{"formula": "NaMg2AlSeS3", "sg": "Cm", "case": "(010)-plane biaxial strain: +1%", "xc": "PET-OMat-S (machine-learned potential)", "E_strain [meV per atom]": 0.851, "average in-plane normal stress (+ tensile, − compressive) [GPa]": 0.577}
{"formula": "TeAs2", "sg": "P-3m1", "case": "+0.75% [1-100] uniaxial strain", "xc": "rev-vdW-DF2", "E_strain [meV per atom]": 0.270, "σ_uniaxial (tensile > 0) [GPa]": 0.502}
{"formula": "Nb5Ru", "sg": "P4/mmm", "case": "-1% biaxial strain in the (001) plane", "xc": "MACE-MPA-0 (machine-learned potential)", "E_strain [meV per atom]": 4.167, "average in-plane normal stress (+ tensile, − compressive) [GPa]": -3.877}
{"formula": "HgZn3S2Se2", "sg": "R3m", "case": "(0001)-plane biaxial strain: +2%", "xc": "DFT (PBEsol)", "E_strain [meV per atom]": 5.967, "average in-plane normal stress (+ tensile, − compressive) [GPa]": 2.193}
{"formula": "FeNi9Zn2", "sg": "P4/mmm", "case": "(001)-plane biaxial strain: -2%", "xc": "PET-OMat-S (machine-learned potential)", "E_strain [meV per atom]": 6.100, "average in-plane normal stress (+ tensile, − compressive) [GPa]": -4.610}
{"formula": "Sc2BiSbSe6", "sg": "Cm", "case": "[001], [010] shear strain component = +1.5%", "xc": "MACE-MPA-0+D3(BJ) (machine-learned potential)", "E_strain [meV per atom]": 0.469, "shear stress component [GPa]": 0.400}
{"formula": "W2SSe2Te", "sg": "P3m1", "case": "(0001)-plane biaxial strain: +1.6%", "xc": "r2SCAN+D3(BJ)", "E_strain [meV per atom]": 7.546, "average in-plane normal stress (+ tensile, − compressive) [GPa]": 3.558}
{"formula": "LuCuO2", "sg": "R-3m", "case": "-1.6% uniaxial strain along [1-100]", "xc": "DFT (PBEsol)", "E_strain [meV per atom]": 2.043, "σ_uniaxial (tensile > 0) [GPa]": -2.483}
{"formula": "MgCd3Se4", "sg": "C2/m", "case": "+2% [100] uniaxial strain", "xc": "CHGNet 0.3.0 (machine-learned potential)", "E_strain [meV per atom]": 0.814, "σ_uniaxial (tensile > 0) [GPa]": 0.544}
{"formula": "α-TiPt", "case": "(100)-plane biaxial strain: -1%", "xc": "MEAM (force field)", "E_strain [meV per atom]": 3.590, "average in-plane normal stress (+ tensile, − compressive) [GPa]": -3.725}
{"formula": "In5AlP5Sb", "sg": "Pmm2", "case": "+2% [100] uniaxial strain", "xc": "DFT (PBEsol)", "E_strain [meV per atom]": 2.668, "σ_uniaxial (tensile > 0) [GPa]": 1.657}
{"formula": "MoNi7", "sg": "P-6m2", "case": "(0001)-plane biaxial strain: +0.5%", "xc": "EAM (force field)", "E_strain [meV per atom]": 0.655, "average in-plane normal stress (+ tensile, − compressive) [GPa]": 1.794}
{"formula": "RhCo7", "sg": "P-6m2", "case": "(11-20)-plane biaxial strain: -2.4%", "xc": "PET-OMat-S (machine-learned potential)", "E_strain [meV per atom]": 11.07, "average in-plane normal stress (+ tensile, − compressive) [GPa]": -4.781}
{"formula": "orthorhombic-I HfO2", "sg": "Pbca", "case": "+2% uniaxial strain along [100], other dimensions held", "xc": "PET-OMAD-S (machine-learned potential)", "E_strain [meV per atom]": 5.143, "σ_uniaxial (tensile > 0) [GPa]": 7.561}
{"formula": "ZrAs2O6F2", "sg": "P-3m1", "case": "+2.4% [0001] uniaxial strain", "xc": "SevenNet-0+D3(BJ) (machine-learned potential)", "E_strain [meV per atom]": 0.461, "σ_uniaxial (tensile > 0) [GPa]": 0.371}
{"formula": "In4Al2Sb3As3", "sg": "P-4m2", "case": "(001)-plane biaxial strain: -1.2%", "xc": "DFT (PBEsol)", "E_strain [meV per atom]": 1.976, "average in-plane normal stress (+ tensile, − compressive) [GPa]": -0.904}
{"formula": "Cu2InGa4", "sg": "C2/m", "case": "(100)-plane biaxial strain: -3%", "xc": "r2SCAN meta-GGA", "remark": "doubtful", "E_strain [meV per atom]": 11.88}
{"formula": "MgY2Ni9", "sg": "R3m", "case": "+0.75% biaxial strain in the (10-10) plane", "xc": "r2SCAN meta-GGA", "remark": "doubtful", "E_strain [meV per atom]": 1.151, "average in-plane normal stress (+ tensile, − compressive) [GPa]": 1.789}
{"formula": "Ag2CuF4", "sg": "Cmce", "case": "(001)-plane biaxial strain: -0.5%", "xc": "SevenNet-0 (machine-learned potential)", "remark": "doubtful: it relaxed to a cell whose proportions differ from the given one's by over 8%", "E_strain [meV per atom]": 0.077, "average in-plane normal stress (+ tensile, − compressive) [GPa]": -0.153}
{"formula": "IrCoAl2", "sg": "P4/mmm", "case": "(001)-plane biaxial strain: +2%", "xc": "r2SCAN meta-GGA", "remark": "doubtful", "E_strain [meV per atom]": 12.23}
{"formula": "ScV2", "sg": "P6/mmm", "case": "+3% biaxial strain in the (0001) plane, other dimensions held", "xc": "CHGNet 0.3.0 (machine-learned potential)", "E_strain [meV per atom]": 19.75, "average in-plane normal stress (+ tensile, − compressive) [GPa]": 4.919}
{"formula": "Co3PdNi4", "sg": "C2/m", "case": "+2% biaxial strain in the (100) plane, other dimensions held", "xc": "EAM (force field)", "E_strain [meV per atom]": 9.773, "average in-plane normal stress (+ tensile, − compressive) [GPa]": 6.402}
{"formula": "Fe2Pd3Pt2Ni", "sg": "Amm2", "case": "-3% [010] uniaxial strain", "xc": "DFT (PBEsol)", "remark": "doubtful", "E_strain [meV per atom]": 11.50}
{"formula": "Sc2Se2Te", "sg": "Immm", "case": "(001)-plane biaxial strain: -1%", "xc": "DFT (PBEsol)", "E_strain [meV per atom]": 2.047, "average in-plane normal stress (+ tensile, − compressive) [GPa]": -1.292}